Relaxed structures from a DFT study of interstitial Ge at the Lomer edge dislocation in Ge (Fd-3m)

They can include metastable forms and reference structures, such as a clean host or a free molecule. Learned potentials proposed many of the starting structures, and made any amorphous part.

The defect in the dipole's cell (Ge561, charge -1), relaxed in r2SCAN:
561
Lattice="19.962 -20.1924 -2.0262 19.9653 20.1924 1.9898 0 0 16.0607" pbc="T T T"
Ge 37.584 -0.661 -0.057
Ge 20.082 -18.019 -0.024
Ge 22.178 -16.58 -0.024
Ge 18.223 -16.51 -0.023
Ge 20.496 -12.261 -0.021
Ge 24.5 -12.271 -0.023
Ge 16.586 -12.212 -0.02
Ge 12.655 -12.095 -0.018
Ge 14.657 -10.77 -0.018
Ge 18.557 -10.794 -0.02
Ge 22.501 -10.816 -0.021
Ge 26.563 -10.849 -0.022
Ge 8.644 -6.778 -0.012
Ge 12.635 -6.776 -0.016
Ge 16.505 -6.613 -0.018
Ge 20.369 -6.499 -0.022
Ge 24.382 -6.47 -0.028
Ge 28.454 -6.367 -0.034
Ge 32.624 -6.282 0.009
Ge 10.639 -5.477 -0.013
Ge 6.783 -5.267 -0.011
Ge 14.496 -5.267 -0.015
Ge 18.336 -5.059 -0.017
Ge 22.299 -5.036 -0.018
Ge 26.323 -4.962 -0.017
Ge 34.826 -4.943 -0.04
Ge 30.471 -4.847 0.007
Ge 9.404 -1.311 -0.012
Ge 11.893 -1.311 -0.012
Ge 5.661 -0.819 -0.008
Ge 15.642 -0.818 -0.017
Ge 1.657 -0.736 -0.012
Ge 19.66 -0.743 -0.019
Ge 23.683 -0.69 -0.019
Ge 27.782 -0.576 0.007
Ge 31.198 -1.878 0.798
Ge 33.433 -1.75 1.845
Ge 19.718 -19.429 1.983
Ge 18.382 -15.107 1.988
Ge 22.348 -15.15 1.986
Ge 20.413 -13.682 1.988
Ge 24.432 -13.734 1.986
Ge 16.523 -13.581 1.989
Ge 10.64 -9.434 1.993
Ge 14.655 -9.429 1.99
Ge 18.551 -9.4 1.989
Ge 22.49 -9.368 1.988
Ge 26.549 -9.354 1.991
Ge 30.593 -9.328 1.988
Ge 8.628 -8.109 1.996
Ge 12.65 -8.107 1.992
Ge 16.578 -7.982 1.991
Ge 20.477 -7.92 1.99
Ge 24.484 -7.92 1.99
Ge 28.55 -7.837 2.002
Ge 10.641 -4.175 1.996
Ge 6.879 -3.906 1.997
Ge 14.405 -3.906 1.994
Ge 18.125 -3.644 1.991
Ge 22.042 -3.613 1.991
Ge 26 -3.538 2.003
Ge 35.127 -3.485 1.95
Ge 8.875 -2.598 1.996
Ge 12.409 -2.601 1.996
Ge 5.213 -2.215 1.999
Ge 16.07 -2.215 1.993
Ge 19.982 -2.151 1.992
Ge 23.912 -2.112 1.994
Ge 37.261 -2.087 1.955
Ge 27.894 -2.048 2.022
Ge 8.288 1.977 2.001
Ge 13.012 1.977 1.995
Ge 4.13 2.121 2.003
Ge 17.171 2.119 1.99
Ge 21.185 2.16 1.99
Ge 25.135 2.218 1.991
Ge 36.137 2.278 1.962
Ge 28.85 2.581 1.979
Ge 32.401 2.604 1.976
Ge 10.649 3.25 1.999
Ge 6.319 3.504 2.002
Ge 14.98 3.506 1.995
Ge 19.086 3.61 1.992
Ge 23.066 3.643 1.99
Ge 26.836 3.882 1.981
Ge 34.406 3.909 1.968
Ge 30.616 4.164 1.974
Ge 8.62 7.833 2.003
Ge 12.665 7.839 2
Ge 16.744 7.93 1.994
Ge 20.758 7.923 1.987
Ge 24.666 7.971 1.982
Ge 28.595 8.094 1.978
Ge 10.639 9.347 2.004
Ge 14.677 9.358 1.998
Ge 18.749 9.376 1.989
Ge 22.694 9.394 1.983
Ge 26.59 9.418 1.98
Ge 30.606 9.42 1.975
Ge 24.738 13.58 1.979
Ge 16.827 13.743 1.986
Ge 20.864 13.699 1.983
Ge 22.905 15.135 1.982
Ge 18.929 15.166 1.984
Ge 29.983 -3.468 2.109
Ge 20.069 -18.025 3.993
Ge 22.169 -16.583 3.992
Ge 18.202 -16.524 3.993
Ge 20.497 -12.259 3.995
Ge 24.5 -12.272 3.995
Ge 16.585 -12.21 3.996
Ge 12.653 -12.094 3.997
Ge 26.562 -10.851 4
Ge 14.656 -10.769 3.998
Ge 18.557 -10.793 3.997
Ge 22.501 -10.815 3.996
Ge 8.644 -6.778 4.005
Ge 12.634 -6.776 4.001
Ge 16.504 -6.613 4.001
Ge 20.369 -6.499 4
Ge 24.383 -6.471 4.008
Ge 28.477 -6.36 4.04
Ge 32.642 -6.286 3.976
Ge 10.638 -5.477 4.003
Ge 6.783 -5.268 4.005
Ge 14.496 -5.267 4.002
Ge 18.335 -5.058 3.999
Ge 22.3 -5.036 4
Ge 26.331 -4.971 4.012
Ge 34.822 -4.928 3.965
Ge 9.4 -1.311 4.004
Ge 11.889 -1.31 4.003
Ge 5.651 -0.819 4.009
Ge 15.639 -0.817 4.002
Ge 1.634 -0.737 4.01
Ge 19.656 -0.743 4.002
Ge 23.675 -0.691 4.006
Ge 37.539 -0.674 3.973
Ge 27.758 -0.567 4.011
Ge 33.506 -0.492 3.957
Ge 7.875 0.561 4.008
Ge 13.417 0.562 4.004
Ge 3.782 0.703 4.011
Ge 17.511 0.704 4
Ge 21.536 0.756 4.001
Ge 25.558 0.823 4.005
Ge 35.694 0.877 3.974
Ge 29.365 1.258 3.965
Ge 31.874 1.293 3.966
Ge 10.647 4.785 4.008
Ge 6.446 4.965 4.011
Ge 14.847 4.966 4.003
Ge 18.906 5.042 3.999
Ge 22.886 5.059 3.997
Ge 26.748 5.25 3.987
Ge 34.478 5.266 3.979
Ge 30.61 5.466 3.982
Ge 8.598 6.318 4.011
Ge 12.693 6.321 4.007
Ge 16.817 6.464 4.002
Ge 20.85 6.497 3.996
Ge 24.734 6.597 3.989
Ge 28.61 6.761 3.986
Ge 32.607 6.766 3.98
Ge 18.751 10.828 3.996
Ge 22.695 10.79 3.99
Ge 26.591 10.76 3.988
Ge 14.68 10.858 4.008
Ge 24.668 12.209 3.988
Ge 16.75 12.281 3.996
Ge 20.766 12.272 3.991
Ge 12.661 12.368 4.015
Ge 19.178 16.601 3.988
Ge 23.115 16.552 3.991
Ge 21.259 18.05 3.987
Ge 30.504 -4.855 4.081
Ge 33.002 -1.953 5.938
Ge 19.698 -19.436 5.996
Ge 22.344 -15.151 6
Ge 18.376 -15.111 5.996
Ge 20.41 -13.683 5.999
Ge 24.431 -13.735 6.002
Ge 16.517 -13.584 6
Ge 10.639 -9.435 6.009
Ge 14.652 -9.43 6.006
Ge 18.549 -9.4 6.006
Ge 22.49 -9.369 6.007
Ge 26.543 -9.366 6.02
Ge 30.598 -9.323 6.001
Ge 8.627 -8.11 6.012
Ge 12.649 -8.107 6.009
Ge 16.576 -7.984 6.008
Ge 20.476 -7.923 6.008
Ge 24.484 -7.927 6.014
Ge 28.541 -7.857 6.032
Ge 10.643 -4.174 6.011
Ge 6.872 -3.906 6.013
Ge 14.417 -3.904 6.009
Ge 18.161 -3.641 6.006
Ge 22.132 -3.603 6.007
Ge 26.231 -3.499 6.011
Ge 34.967 -3.481 5.981
Ge 30.586 -3.227 6.011
Ge 8.872 -2.598 6.012
Ge 12.415 -2.6 6.011
Ge 5.198 -2.217 6.015
Ge 16.091 -2.216 6.008
Ge 20.034 -2.15 6.008
Ge 24.041 -2.109 6.011
Ge 37.166 -2.099 5.975
Ge 28.203 -1.975 6.015
Ge 8.284 1.977 6.017
Ge 13.011 1.977 6.012
Ge 4.122 2.119 6.02
Ge 17.17 2.119 6.008
Ge 21.181 2.161 6.008
Ge 25.131 2.219 6.01
Ge 36.105 2.252 5.983
Ge 28.838 2.563 5.977
Ge 32.383 2.585 5.98
Ge 10.647 3.25 6.016
Ge 6.314 3.503 6.018
Ge 14.978 3.506 6.012
Ge 19.083 3.611 6.008
Ge 23.063 3.644 6.007
Ge 26.835 3.879 5.99
Ge 34.387 3.898 5.981
Ge 30.604 4.152 5.981
Ge 8.62 7.833 6.021
Ge 12.665 7.838 6.015
Ge 16.745 7.929 6.01
Ge 20.758 7.924 6.003
Ge 24.666 7.971 5.997
Ge 28.594 8.094 5.993
Ge 10.639 9.345 6.022
Ge 14.677 9.356 6.015
Ge 18.749 9.376 6.004
Ge 22.694 9.394 5.998
Ge 26.59 9.418 5.995
Ge 30.605 9.421 5.99
Ge 24.738 13.579 5.997
Ge 20.864 13.7 6
Ge 16.826 13.753 5.999
Ge 22.905 15.135 5.997
Ge 18.93 15.168 5.994
Ge 20.064 -18.028 8.002
Ge 22.165 -16.587 8.004
Ge 18.196 -16.53 7.993
Ge 20.501 -12.253 8.002
Ge 24.499 -12.274 8.014
Ge 16.581 -12.212 8.008
Ge 12.648 -12.099 8.011
Ge 26.561 -10.855 8.023
Ge 14.652 -10.773 8.012
Ge 18.555 -10.795 8.011
Ge 22.504 -10.813 8.01
Ge 8.646 -6.777 8.019
Ge 12.638 -6.774 8.016
Ge 16.514 -6.61 8.014
Ge 20.387 -6.494 8.013
Ge 24.419 -6.454 8.014
Ge 28.548 -6.305 8.017
Ge 32.656 -6.291 8.008
Ge 10.641 -5.476 8.018
Ge 6.782 -5.268 8.02
Ge 14.502 -5.266 8.016
Ge 18.349 -5.058 8.014
Ge 22.327 -5.035 8.014
Ge 26.388 -4.957 8.018
Ge 34.82 -4.944 7.991
Ge 30.603 -4.761 8.027
Ge 9.4 -1.311 8.019
Ge 11.891 -1.31 8.019
Ge 5.644 -0.82 8.023
Ge 15.648 -0.819 8.016
Ge 1.618 -0.741 8.023
Ge 19.673 -0.746 8.016
Ge 23.705 -0.694 8.018
Ge 37.509 -0.684 7.984
Ge 27.813 -0.559 8.021
Ge 33.405 -0.55 7.966
Ge 7.871 0.559 8.023
Ge 13.421 0.56 8.018
Ge 3.772 0.7 8.025
Ge 17.521 0.702 8.014
Ge 21.553 0.753 8.014
Ge 25.584 0.821 8.016
Ge 35.638 0.838 7.973
Ge 29.364 1.296 8
Ge 31.86 1.306 7.993
Ge 10.647 4.785 8.024
Ge 6.444 4.965 8.027
Ge 14.847 4.968 8.019
Ge 18.906 5.042 8.015
Ge 22.885 5.06 8.012
Ge 26.748 5.246 7.999
Ge 34.47 5.263 7.987
Ge 30.604 5.458 7.991
Ge 8.598 6.318 8.028
Ge 12.693 6.323 8.023
Ge 16.818 6.464 8.018
Ge 20.85 6.498 8.012
Ge 24.735 6.596 8.003
Ge 28.608 6.759 7.998
Ge 32.6 6.763 7.991
Ge 18.75 10.83 8.01
Ge 22.695 10.789 8.007
Ge 26.591 10.757 8.005
Ge 14.675 10.866 8.018
Ge 24.668 12.207 8.005
Ge 16.75 12.286 8.009
Ge 20.766 12.272 8.007
Ge 12.661 12.39 8.021
Ge 19.114 16.599 8.005
Ge 23.091 16.553 8.006
Ge 21.218 18.045 8.004
Ge 19.707 -19.433 10.01
Ge 22.346 -15.153 10.01
Ge 18.393 -15.091 9.983
Ge 20.42 -13.674 10.001
Ge 24.429 -13.742 10.013
Ge 16.52 -13.582 10.014
Ge 10.641 -9.435 10.024
Ge 14.656 -9.43 10.019
Ge 18.556 -9.399 10.018
Ge 22.5 -9.364 10.018
Ge 26.57 -9.339 10.021
Ge 30.606 -9.317 10.019
Ge 8.629 -8.109 10.026
Ge 12.652 -8.107 10.022
Ge 16.581 -7.983 10.02
Ge 20.485 -7.92 10.02
Ge 24.499 -7.916 10.022
Ge 28.579 -7.81 10.031
Ge 10.645 -4.174 10.026
Ge 6.872 -3.905 10.027
Ge 14.42 -3.904 10.024
Ge 18.168 -3.641 10.021
Ge 22.146 -3.603 10.021
Ge 26.256 -3.495 10.026
Ge 34.96 -3.485 10
Ge 30.609 -3.231 10.043
Ge 8.873 -2.598 10.026
Ge 12.417 -2.6 10.025
Ge 5.197 -2.217 10.03
Ge 16.096 -2.217 10.023
Ge 20.043 -2.152 10.022
Ge 24.058 -2.111 10.024
Ge 37.159 -2.101 9.993
Ge 28.23 -1.972 10.03
Ge 32.992 -1.957 9.988
Ge 8.284 1.976 10.03
Ge 13.014 1.976 10.026
Ge 4.12 2.119 10.032
Ge 17.174 2.118 10.021
Ge 21.189 2.159 10.021
Ge 25.141 2.218 10.022
Ge 36.091 2.244 9.972
Ge 28.838 2.585 10.01
Ge 32.387 2.596 10.001
Ge 10.648 3.248 10.03
Ge 6.314 3.502 10.031
Ge 14.982 3.506 10.026
Ge 19.088 3.61 10.023
Ge 23.069 3.642 10.019
Ge 26.833 3.889 10.012
Ge 34.389 3.905 9.995
Ge 30.608 4.164 10.004
Ge 8.624 7.836 10.035
Ge 12.667 7.841 10.031
Ge 16.743 7.933 10.023
Ge 20.757 7.925 10.018
Ge 24.668 7.966 10.014
Ge 28.594 8.088 10.009
Ge 10.645 9.351 10.037
Ge 14.677 9.362 10.028
Ge 18.749 9.378 10.019
Ge 22.696 9.391 10.014
Ge 26.591 9.414 10.012
Ge 30.603 9.419 10.006
Ge 24.737 13.581 10.011
Ge 16.829 13.749 10.018
Ge 20.862 13.701 10.015
Ge 22.901 15.134 10.012
Ge 18.923 15.164 10.013
Ge 20.085 -18.019 12.013
Ge 22.18 -16.582 12.018
Ge 18.25 -16.48 11.986
Ge 20.496 -12.262 12.018
Ge 24.499 -12.276 12.017
Ge 16.585 -12.212 12.022
Ge 12.654 -12.095 12.027
Ge 26.561 -10.856 12.017
Ge 14.656 -10.77 12.026
Ge 18.557 -10.794 12.023
Ge 22.5 -10.819 12.02
Ge 8.647 -6.777 12.034
Ge 12.639 -6.775 12.03
Ge 16.514 -6.612 12.028
Ge 20.388 -6.494 12.027
Ge 24.421 -6.452 12.028
Ge 28.562 -6.289 12.041
Ge 32.657 -6.284 12.029
Ge 10.642 -5.477 12.033
Ge 6.784 -5.268 12.034
Ge 14.503 -5.267 12.03
Ge 18.35 -5.059 12.029
Ge 22.328 -5.035 12.029
Ge 26.392 -4.955 12.035
Ge 34.826 -4.943 12.012
Ge 9.402 -1.31 12.034
Ge 11.893 -1.31 12.033
Ge 5.647 -0.82 12.037
Ge 15.649 -0.819 12.03
Ge 1.625 -0.739 12.036
Ge 19.674 -0.745 12.028
Ge 23.709 -0.694 12.029
Ge 37.522 -0.679 11.997
Ge 27.816 -0.559 12.037
Ge 33.446 -0.526 11.983
Ge 7.874 0.56 12.037
Ge 13.423 0.56 12.032
Ge 3.777 0.702 12.039
Ge 17.522 0.702 12.028
Ge 21.555 0.752 12.028
Ge 25.588 0.822 12.03
Ge 35.67 0.864 11.978
Ge 29.373 1.292 12.017
Ge 31.871 1.306 12.009
Ge 10.649 4.785 12.037
Ge 6.448 4.965 12.039
Ge 14.848 4.968 12.033
Ge 18.905 5.044 12.029
Ge 22.886 5.058 12.026
Ge 26.748 5.244 12.025
Ge 34.472 5.267 12.003
Ge 30.607 5.456 12.019
Ge 8.602 6.318 12.04
Ge 12.695 6.323 12.037
Ge 16.816 6.468 12.032
Ge 20.85 6.497 12.026
Ge 24.735 6.594 12.024
Ge 28.609 6.756 12.02
Ge 32.6 6.764 12.011
Ge 18.752 10.829 12.026
Ge 22.696 10.789 12.02
Ge 26.592 10.758 12.018
Ge 14.68 10.864 12.037
Ge 24.669 12.208 12.018
Ge 16.753 12.284 12.027
Ge 20.767 12.272 12.021
Ge 12.67 12.386 12.046
Ge 19.11 16.598 12.022
Ge 23.089 16.553 12.021
Ge 21.215 18.043 12.02
Ge 30.621 -4.735 12.087
Ge 36.175 2.321 13.93
Ge 19.749 -19.424 14.024
Ge 18.385 -15.105 14.024
Ge 22.349 -15.149 14.028
Ge 20.415 -13.68 14.028
Ge 24.434 -13.734 14.028
Ge 16.524 -13.58 14.031
Ge 10.64 -9.435 14.039
Ge 14.655 -9.431 14.034
Ge 18.55 -9.403 14.032
Ge 22.488 -9.373 14.027
Ge 26.545 -9.364 14.021
Ge 30.598 -9.32 14.035
Ge 8.628 -8.109 14.041
Ge 12.651 -8.108 14.037
Ge 16.577 -7.984 14.035
Ge 20.476 -7.925 14.032
Ge 24.483 -7.928 14.027
Ge 28.543 -7.85 14.017
Ge 10.646 -4.174 14.041
Ge 6.876 -3.906 14.042
Ge 14.419 -3.905 14.038
Ge 18.163 -3.641 14.036
Ge 22.135 -3.602 14.035
Ge 26.24 -3.493 14.039
Ge 35 -3.477 14.016
Ge 8.875 -2.598 14.041
Ge 12.418 -2.6 14.04
Ge 5.204 -2.216 14.045
Ge 16.093 -2.216 14.038
Ge 20.036 -2.15 14.036
Ge 24.046 -2.108 14.038
Ge 37.192 -2.091 14.01
Ge 33.084 -1.899 14.018
Ge 8.289 1.977 14.044
Ge 13.013 1.976 14.04
Ge 4.132 2.121 14.045
Ge 17.172 2.119 14.035
Ge 21.185 2.16 14.033
Ge 25.136 2.214 14.038
Ge 28.849 2.559 14.039
Ge 32.398 2.59 14.021
Ge 10.65 3.25 14.044
Ge 6.321 3.504 14.045
Ge 14.98 3.506 14.04
Ge 19.086 3.611 14.036
Ge 23.068 3.642 14.034
Ge 26.841 3.875 14.035
Ge 34.401 3.905 14.009
Ge 30.612 4.151 14.032
Ge 8.623 7.836 14.048
Ge 12.666 7.841 14.045
Ge 16.742 7.933 14.041
Ge 20.758 7.923 14.032
Ge 24.666 7.971 14.028
Ge 28.594 8.093 14.024
Ge 14.675 9.364 14.047
Ge 18.75 9.375 14.033
Ge 22.694 9.394 14.028
Ge 26.59 9.417 14.026
Ge 30.605 9.42 14.021
Ge 24.739 13.58 14.025
Ge 16.833 13.749 14.035
Ge 20.865 13.7 14.029
Ge 22.904 15.134 14.028
Ge 18.928 15.164 14.03
Ge 30.625 -3.158 14.137
Ge 28.215 -1.964 14.055
Ge 10.644 9.351 14.051
Ge 33.74 -0.363 15.926
Ge 35.836 0.991 15.935
Ge 13.419 0.561 16.047
Ge 17.514 0.704 16.043
Ge 21.541 0.755 16.041
Ge 25.572 0.82 16.048
Ge 31.925 1.278 16.043
Ge 14.847 4.967 16.048
Ge 18.906 5.042 16.044
Ge 22.887 5.059 16.041
Ge 26.749 5.249 16.035
Ge 34.48 5.266 16.018
Ge 30.611 5.467 16.03
Ge 16.818 6.464 16.047
Ge 20.851 6.497 16.041
Ge 24.735 6.597 16.036
Ge 28.61 6.761 16.032
Ge 32.608 6.767 16.024
Ge 18.752 10.826 16.041
Ge 22.695 10.79 16.035
Ge 26.591 10.759 16.033
Ge 24.668 12.208 16.033
Ge 16.753 12.279 16.041
Ge 20.767 12.271 16.036
Ge 19.13 16.599 16.037
Ge 23.099 16.552 16.035
Ge 21.231 18.048 16.035
Ge 7.882 0.561 16.052
Ge 3.796 0.705 16.054
Ge 29.387 1.256 16.058
Ge 10.648 4.785 16.052
Ge 6.447 4.965 16.055
Ge 8.599 6.318 16.055
Ge 12.694 6.323 16.052
Ge 14.671 10.87 16.057
Ge 12.657 12.399 16.069
